| Crystal | Symmetry | Case | Functional | Remark | Result |
|---|---|---|---|---|---|
| VPdGe | I-4m2, #119 | - | DFT-r2SCAN | - | net magnetic moment μ 0.00 μ_B/atom |
| MoRh$_{2}$Cu | I-4m2, #119 | - | DFT-r2SCAN | - | net magnetic moment μ 0.00 μ_B/atom |
| Mn$_{3}$SiC | Cmcm, #63 | double counting: fixed, bands: r2scan, kelvin: 600 | r2SCAN+DMFT at 600 K with a fixed double counting, paramagnetic | - | DMFT bandgap E$_{g}$ in the PM phase 0.0 eV; maximum persistent local magnetic moment along one axis in the paramagnetic state (DMFT) 1.81 μB; maximum DMFT instantaneous local moment √⟨m_z²⟩ 2.52 μB |
| Mg$_{3}$Mo | P4/nmm, #129 | - | DFT-r2SCAN | - | density 3.43 g cm⁻³; energy above the lowest-energy combination of other phases 75 meV per atom; atomization energy per atom 2.62 eV atom⁻¹; density of states at the Fermi level 0.49 per eV per atom |
| FeRh$_{2}$Al$_{3}$ | P4/mmm, #123 | double counting: fixed, bands: r2scan, kelvin: 600 | r2SCAN+DMFT at 600 K with a fixed double counting, paramagnetic | - | DMFT bandgap E$_{g}$ in the PM phase 0.0 eV; maximum persistent local magnetic moment along one axis in the paramagnetic state (DMFT) 0.53 μB; maximum DMFT instantaneous local moment √⟨m_z²⟩ 1.68 μB |
| Ni2Ga2O5 | P21/m | - | r2SCAN+U | - | calculated minimum direct energy gap 1.99 eV |
| AlGe$_{2}$N$_{3}$ | Pca2$_{1}$, #29 | - | DFT-r2SCAN | - | volume per atom 12.6 Å3/atom |
| YBiCoO6 | Pbcn | - | r2SCAN+U+rVV10 | - | formation enthalpy -1.82 eV atom⁻¹ |
| NaY(CO$_{3}$)$_{2}$ (sodium yttrium double carbonate) | Pmc2$_{1}$, #26 | - | DFT-HSE06 | the crystal is unstable | CO$_{2}$ release energy 0.47 eV per molecule |
| Au$_{2}$MoO$_{4}$(CO$_{2}$) | P-1, #2 | - | r2SCAN+rVV10 | - | density 6.95 g cm⁻³; energy above the lowest-energy combination of other phases 67 meV per atom; atomization energy per atom 5.06 eV atom⁻¹ |
| AuHgAs | Imma | - | r2SCAN+rVV10 | - | volume per atom 22.4 Å3/atom |
| Pd$_{2}$TiO$_{4}$ | P2/m, #10 | - | HSEsol | - | net magnetic moment μ 0.00 μ_B/atom |